DFT results

GGA-PBEsol gives a C(111) slab (Fd-3m) (d_slab = 6.2 Å, hydrogen termination) an ionization energy of 3.82 eV. r²SCAN+rVV10 gives a ZrRa2O4(001) slab (I4/mmm) (slab thickness = 13.8 Å) an ionization energy of 3.62 eV. r²SCAN+SOC gives a HfCu2BaSe4(100) slab (I222) (slab thickness = 12.6 Å) an ionization energy of 5.38 eV. WC gives a Sn2BaO3(100) slab (Imma) (slab thickness = 9.2 Å) an ionization energy of 3.95 eV. r²SCAN gives the (100) surface of BaYNO (Pca21) (3.6 Å film) an ionization energy of 2.54 eV. GGA-PBEsol predicts that a BaAs3(001) slab (P2_1/c) (slab thickness = 8.5 Å) has an ionization energy of 3.67 eV. GGA-PBEsol predicts that the (100) surface of CdHg2S3 (I-4m2) (6.2 Å film) has an ionization energy of 5.59 eV. LDA gives a Cd2PbSe3(010) slab (C2/c) (slab thickness = 18.5 Å) an ionization energy of 4.76 eV.